DFT results

## a Ga vacancy with added 3 H near the interface of amorphous Al2O3 on amorphous InGa3Zn2O8, 2.2 Å into the amorphous InGa3Zn2O8 from interface 1
DFT (r2SCAN) results
remark: one site in one model; the defect moves or rebonds away from this site; not checked against measurements
binding energy (positive if bound) relative to 3 separate atoms of interstitial H 5.5 Å into the amorphous InGa3Zn2O8 (Fermi level at mid-gap of amorphous InGa3Zn2O8): 1.23 eV
binding energy (positive if bound) relative to 3 separate atoms of interstitial H 5.5 Å into the amorphous InGa3Zn2O8 (Fermi level at the CBM of amorphous InGa3Zn2O8): 1.23 eV

## an N dangling bond (backed by three Ga) near the interface of Al2O3 on GaN(0001), 1.1 Å into the GaN from interface 2, the N face, (000-1), of GaN against Al2O3, total charge 0, reaction: N• + H2 → N-H + H
DFT (r2SCAN) results
remark: one path at one site in one model; the released atom ends up bonded, not free; a doubtful saddle; no saddle lies above both ends; not checked against measurements
energy of the transition state relative to the neutral dangling bond alone and H2 in the gas: 0.60 eV

## bilayer of a-Hf0.5Zr0.5O2 on top of a-SiO2, model's 3 O atoms bonded to two Hf and one Si in the amorphous SiO2 in a stack
PBEsol on HSE06 geometries results
remark: atoms' shifts narrowly missed their lab check; one small model of the interface; includes this model's interface dipole
mean initial-state O 1s binding-energy shift (relative to the mean line inside the amorphous Hf0.5Zr0.5O2): 0.12 eV
lowest initial-state O 1s binding-energy shift (relative to the mean line inside the amorphous Hf0.5Zr0.5O2): 0.06 eV
highest initial-state O 1s binding-energy shift (relative to the mean line inside the amorphous Hf0.5Zr0.5O2): 0.20 eV

## Co native oxide surface model: wurtzite CoO(0001), 5.7 OH/nm², all bridging, bis(ethylcyclopentadienyl)ruthenium adsorbed on a full inhibitor layer of acetylacetone (enol) (bound by Hacac + OH* → C5H7O2* + H2O; 2.8 per nm²), supercell area of 1.40 nm²
transition-state theory on optB88-vdW//r2SCAN+rVV10 results
remark: not checked against measurements; this method nearly closes the oxide's gap; with estimated vibrations
Arrhenius activation energy of molecular desorption (250 °C): 0.90 eV
log10 of the rate constant of molecular desorption in s⁻¹ (150 °C): 7.5
log10 of the rate constant of molecular desorption in s⁻¹ (250 °C): 9.6
log10 of the rate constant of molecular desorption in s⁻¹ (350 °C): 10.9

## an adlayer of Cp on Si-terminated TaSi2(10-12), 2.04 nm² cell
r2SCAN+rVV10//rev-vdW-DF2 results
remark: not checked against measurements; a forced packing, past saturation
mean formation energy per adsorbate (5.9 per nm², against CH4(g) and H2(g)): 7.04 eV

## InGaZnO4 in a low-density amorphous state at 5.24 g/cm³, O atom (bonded to 2 In and 2 Zn; to 1 In, 1 Ga and 2 Zn without the defect; 3.17 Å from the defect) at an O vacancy holding one H (charge -1; as H on metal; the missing O was bonded to 2 In and 1 Zn; nearest metals In at 1.6 Å, In at 1.8 Å, Zn at 2.2 Å, Zn at 2.6 Å and In at 3.4 Å)
LAK on r2SCAN geometries results
remark: such values missed their lab check; a learned potential made the glass; metals trap two of the electrons, and in HSE06 such forms are almost never as stable as charge +1
quadrupole coupling C_Q of ¹⁷O: 2.26 MHz

## free-standing (110) film of 10 cation layers cut from zinc blende (F-43m) ZnO, clean slab, indexed to a 4.5 × 4.5 × 4.5 Å bulk cell
one-shot HSE06 on r2SCAN+rVV10 orbitals and geometries results
remark: this method missed its lab check; the k-mesh can miss a band edge
ionisation energy (from the bulk band edge, mean of both faces): 7.24 eV

## bare (101) surface of anatase TiO2, ordered monolayer of the carboxylic acid C12H24O2 (R-COOH → RCOO* + H*, R = undecyl, H* on a surface anion), 3.45 molecules per square nanometre, with 2 in the computational cell
optB88-vdW on rev-vdW-DF2 geometries results
remark: this kind of calculation missed its lab check; such changes were mostly too negative
change in work function on coating (the step in the vacuum level, with no band bending): -1.05 eV

## clean (111) surface of copper, reaction RuO4 → RuO3* + O* at a full inhibitor layer of 1,3-dimethylimidazol-2-ylidene (bound by IMe → C5H7N2* + ½ H2; 3.4 per nm²), less one molecule per cell,, at a gas pressure of 10 Pa, in a 1.48 nm² simulation cell
transition-state theory on optB88-vdW//r2SCAN+rVV10 results
remark: not checked against measurements; the inhibitors move aside, over an unknown barrier; the product can fall back, so it assumes a further step that takes 1 s; with estimated vibrations
log10 of the net rate per site in s⁻¹, ignoring competing reactions (150 °C): -5.1
log10 of the net rate per site in s⁻¹, ignoring competing reactions (250 °C): -4.0
log10 of the net rate per site in s⁻¹, ignoring competing reactions (350 °C): -3.2

## interstitial hydrogen in amorphous gallium zinc oxide (Ga:Zn = 2:1), 168-atom cell, configuration 2
r2SCAN + transition-state theory results
remark: a learned potential made the glass; not checked against measurements
ratio of the proton's diffusivity to the deuteron's (at 100 °C): 1.6
ratio of the proton's diffusivity to the deuteron's (at 200 °C): 1.5
ratio of the proton's diffusivity to the deuteron's (at 300 °C): 1.5
ratio of the proton's diffusivity to the deuteron's (at 400 °C): 1.5

## wurtzite GaN with Mg on 25% of the cation sites and Ti on 25% of the cation sites, stress-free, one quasi-random Ga24Mg12Ti12N48 cell, lowest unconstrained path found for polarization reversal in 48 formula units
r2SCAN+rVV10 results
volume per cation site (at the transition state): 24.27 Å³
c/a ratio (at the transition state): 1.596
calculated band gap (at the transition state): 1.84 eV

## β-Si3N4 in P63/m, Al on Si's site next to a vacancy of N, charge -1, spin 1/2, on the N site with 3 Si at a mean 1.73 Å, about Cs symmetry, nucleus: N with 2 Si at 1.70 Å and 1 Al at 1.89 Å, 2.98 Å from the atom with the most spin
hybrid DFT (HSE06) results
net p spin on the atom (in its PAW sphere): 0.015 electrons

## α-cristobalite SiO2(101) surface with 4.9 single silanol groups per nm², Mo atom (in Cl4Mo; bonded to 4 Cl, and to O of the surface) of the adsorbed product of the step O-H* + MoCl5 → O-MoCl4* + HCl, surface coverage 0.61 nm⁻²
r2SCAN ΔSCF on r2SCAN+rVV10 geometries results
remark: its lab check passed, but had no case like this; its calibration, in a metal, may not carry over; the product may have lower forms; less sure, as electrons probably drifted into a level that the hole pulls down; about the mean of a spin-split line; functionals disagree widely; less sure for a transition metal in a compound
core-level Mo 3d5/2 binding energy (from the vacuum level of the adsorbate-free surface, calibrated to one measured line): 238.59 eV

## NH2 adsorbate on Ru(10-11)
rev-vdW-DF2 results
net Bader charge on the adsorbate: -0.31 e
work function change on adsorption (one adsorbate per 0.93 nm²): -0.46 eV
highest harmonic wavenumber of the adsorbate: 3446 cm-1

## 4H-SiC in P63mc, Fe on Si's site, 4H polytype, charge -2, spin 2, on the hexagonal site of Si, about Cs symmetry, nucleus: Fe with 4 C at 2.04 to 2.05 Å, part of the defect and with the most spin
r2SCAN on HSE06 geometries results
remark: sensitive to the k-mesh
net spin on the atom (in its Voronoi cell): 3.325 electrons

## Al(CH3CH(CH2)CH3)3Br(ads) on aluminum/scandium-terminated Al3Sc(111)
RPBE//rev-vdW-DF2 results
remark: the same calculation in rev-vdW-DF2 missed its lab check
formation energy (against Al(s), HBr(g), CH4(g) and H2(g)): 8.95 eV

## a-Al2O3 (7.2 OH/nm²), reaction O-[C6H15Si]* + MoO2Cl2 → O-MoOCl2(O[C6H15Si])* at a full inhibitor layer of butyl(dimethylamino)dimethylsilane (bound by SiMe2(nBu)(NMe2) + H* → SiC6H15* + C2H7N; 2.7 per nm²), at a gas pressure of 10 Pa, in a 1.11 nm² simulation cell
transition-state theory on rev-vdW-DF2//r2SCAN+rVV10 results
remark: not checked against measurements; a higher saddle may lie on the way; an unconfirmed saddle; one patch of a glass that a learned potential made; the slab has a lower form; with estimated vibrations
Arrhenius activation energy of the reaction from the adsorbed state (400 °C): 1.27 eV
log10 of the rate constant of the reaction from the adsorbed state in s⁻¹ (400 °C): 1.9
log10 of the reverse rate constant in s⁻¹ (400 °C): 1.9
log10 of the forward rate per site in s⁻¹, ignoring the reverse reaction (400 °C): -8.7

## isolated neutral S–Se diatomic system, head-on impact, CM-frame energies, lowest electronic state obtained
scalar-relativistic Hartree-Fock results
remark: not checked against measurements
distance of closest approach (at 1 eV): 1.680 Å
distance of closest approach (at 3 eV): 1.610 Å
distance of closest approach (at 10 eV): 1.463 Å
distance of closest approach (at 30 eV): 1.268 Å
distance of closest approach (at 100 eV): 0.998 Å
distance of closest approach (at 300 eV): 0.736 Å

## hydrogen atom transfer from adsorbed AlH(N(CH3)3) to the W(110) surface leaving adsorbed Al(N(CH3)3)
optB88-vdW//rev-vdW-DF2 results
remark: this method puts whole depositions too far uphill
reaction energy (each species adsorbed separately): -0.15 eV

## gaseous HiPr-amd, name: N,N'-diisopropylacetamidine
ωB97X-D3(BJ) results
least positive Hirshfeld charge on one CH3 group: 0.00 e
most positive Hirshfeld charge on one CH3 group: 0.05 e
Hirshfeld charge on the C atom that bears no H: 0.10 e
Hirshfeld charge on the N atom that bears no H: -0.23 e
least positive Hirshfeld charge on one CH group: 0.03 e
most positive Hirshfeld charge on one CH group: 0.06 e

## Ga dangling bond (two Sb and one O neighbours) near the interface of Al2O3 on Ga-terminated GaSb(001), 0.2 Å into the GaSb from interface 1, the upper cation-terminated (001) face of GaSb against Al2O3, total charge 0, reaction: Ga• + H2 → Ga-H + H
HSE06 + transition-state theory with a kT/h prefactor results
remark: one path at one site in one model; the released atom ends up bonded, not free; not checked against measurements
log10 of the zero-point-corrected forward rate per second (at 125 °C): -2.9
log10 of the zero-point-corrected forward rate per second (at 400 °C): 3.8

## W(CO)3(PH3) + CO dissociation channel of the isolated W(CO)4(PH3) molecule
ωB97M-V//ωB97X-D3(BJ) results
remark: not checked against measurements
bond dissociation energy at 0 K: 1.85 eV

## isolated slab with 8 metal-atom layers built from bulk P21/c ZrO2 in the (011) orientation, after replacement of 3 O with 3 NH per 38 Å² on each of the two surfaces
HSE06 on r2SCAN+rVV10 geometries results
remark: not checked against measurements; sensitive to the arrangement of H; the k-mesh can miss a band edge
electron affinity (from the bulk band edge, mean of both faces): 1.03 eV

## a-InGaZnO (In:Ga:Zn = 3:1:2), In atom (bonded to 6 O; 3.87 Å from the defect) at interstitial H (charge +1; as a hydroxyl; nearest metals Zn at 2.3 Å, Ga at 2.4 Å, Zn at 2.7 Å, In at 2.8 Å and Ga at 2.9 Å)
DFT (r2SCAN) results
remark: such values missed their lab check, which had only other elements; a learned potential made the glass
quadrupole coupling C_Q of ¹¹⁵In: -225 MHz
field-gradient asymmetry η: 0.23

## amorphous SiCN:H dielectric whose H atomic fraction is 21% (represented by Si46N32C26H28), one He atom, at the bottleneck of one simulation cell, in a ring of 10 Si, 6 C and 4 N atoms, centered 1.73 Å from the nearest atom of the unperturbed glass, shortest contact He–H 1.93 Å
r2SCAN+rVV10 results
remark: the glass is a bond-switching model
length of the hop over the barrier: 4.9 Å
largest net move of an atom of the glass in the hop over the barrier: 0.0 Å
barrier of that single hop from its shallower side (at coarser settings): 0.20 eV
barrier of that single hop from its deeper side (at coarser settings): 0.21 eV

## Y–O bond cleavage in Y(OH)2(H2O)-OY(OH)2(H2O) (a cluster model of Y2O3) by H2O2 in aqueous solution with the reagent's O–O bond left intact, plus 3 explicit H2O, etchant conc. 1 M, route beginning with attachment of the incoming group to the metal
LC-ωPBE-D3(BJ)/SMD//B3LYP-D4 results
remark: this method missed its lab check; includes the metal's uptake of water; the metal may hold too few waters; forms with a further bridge, which can be much lower, were left out
Gibbs energy of the reactant complex relative to the separated reactants (25 °C): -45.4 kJ/mol
Gibbs energy of the first transition state relative to the separated reactants (Y-O forms, 25 °C): -34.8 kJ/mol
Gibbs energy of the first intermediate relative to the separated reactants (with the bond whole and a new group other than water on the metal, 25 °C): -36.2 kJ/mol
Gibbs energy of the second transition state relative to the separated reactants (2 H transfers, 25 °C): -26.2 kJ/mol
Gibbs energy of the second intermediate relative to the separated reactants (with the bond whole and a new group other than water on the metal, 25 °C): -68.8 kJ/mol
Gibbs energy of the third transition state relative to the separated reactants (Y-O breaks, 25 °C): -19.2 kJ/mol

## Si-for-Ni substitution at the (110) twin boundary of MnP-structure NiSi, solute concentration per unit boundary area: 1.47 nm⁻²
r2SCAN + Landauer transport results
remark: this method missed its lab check on pure metals' clean boundaries; may not be converged
specific resistance added to the clean boundary's: 0.040 fΩ m²
specific resistance: 1.21 fΩ m²
mean electron reflection probability: 42.3 %
Landauer conductance per area: 0.3490 ×10¹⁵ S/m²

## isolated neutral He–I diatomic system, most stable electronic state found, E = 0 for the dissociated atoms
scalar-relativistic Hartree-Fock results
remark: not checked against measurements
interaction energy (1.4 Å apart): 6.971 eV
interaction energy (1.5 Å apart): 5.147 eV
interaction energy (1.6 Å apart): 3.820 eV
interaction energy (1.8 Å apart): 2.110 eV
interaction energy (2 Å apart): 1.158 eV
interaction energy (2.2 Å apart): 0.628 eV

## short-circuited V(001)/BaTiO3(001)/V(001) capacitor with a tetragonal P4mm film, 16 cation planes thick, ending in TiO2 below and BaO above, bcc V strained to fit the film, abrupt single-domain model, polarized away from the top interface, reached by spontaneous reversal from the opposite polarity
RPBE on r2SCAN+rVV10 geometries results
remark: not checked against measurements; the electrode is strained by up to 5.9%; carriers spilled into the film in r2SCAN+rVV10, so barriers and fields reflect a pinned band edge, not the interface
out-of-plane electric field in the film (negative if it opposes the polarization): 1.3 MV/cm

## gas-phase reaction AsH2Ph → AsH + C6H6
PBE0-D3(BJ) results
remark: not checked against measurements; the products need a change of spin
activation enthalpy at 298 K (one step): 184.1 kJ/mol
activation entropy at 298 K and 1 bar (one step): 2 J/(mol K)

## elemental silicon-I, Se_Si defect, total spin moment of 0 μB in the +2 charge state and 1 μB in the +1 charge state
DFT (r2SCAN) results
remark: such energies were too low in their lab check
vertical emission energy if radiative (electron capture at charge +2): 0.54 eV
vertical photoionization energy (electron release from charge +1): 0.59 eV
vertical emission energy if radiative (hole capture at charge +1): 0.18 eV
vertical photoionization energy (hole release from charge +2): 0.24 eV

## BuSH adsorbed on bare cubic TaN(100), distorted, 0.65 intact molecules per nm²
vdW-DF2 results
remark: the same calculation in r2SCAN+rVV10 missed its lab check; the thin slab distorts; the surface is metastable, as it has a lower form
adsorption energy (negative if bound): -0.92 eV